First-principles data

formula; space group; system; theory; remark; isotropic hyperfine interaction with the ²⁹Si nucleus [MHz]; ²⁹Si anisotropic HFCC A_aniso (A∥ = A_iso + 2A_aniso) [MHz]
Si (elemental silicon); -; Sc_i defect, charge +2, spin 1/2, about C3v symmetry, nucleus: Si with 4 Si at 2.33 to 2.35 Å, 4.82 Å from the atom with the most spin; PBEsol on HSE06 geometries; the isotropic part lacks core polarization; -15.3; -0.21
beta-trisilicon tetranitride; -; As_N defect, charge -1, spin 1/2, on the N site with 3 Si at a mean 1.74 Å, about C1 symmetry, nucleus: Si with 4 N at 1.72 to 1.80 Å and 1 Si at 2.44 Å, 2.44 Å from the atom with the most spin; r²SCAN on HSE06 geometries; "this charge is never the stable one; the isotropic part lacks core polarization"; -40.6; -17.1
quartz (silicon(IV) oxide); #154; N_O–N_O, charge +1, spin 1/2, about C1 symmetry, nucleus: Si with 3 O at 1.59 to 1.62 Å and 1 N at 1.87 Å, 1.87 Å from the atom with the most spin; PBEsol on HSE06 geometries; the isotropic part lacks core polarization; 7.96; -1.61
4H-SiC; P63mc; F on C's site next to interstitial N, 4H polytype, charge +1, spin 1/2, on the hexagonal site of C, about Cs symmetry, nucleus: Si with 1 N at 1.78 Å and 3 C at 1.86 to 1.87 Å, 1.78 Å from the atom with the most spin; DD-PBE0 on HSE06 geometries; "a lower, rearranged state exists; the isotropic part lacks core polarization"; 18.8; 0.25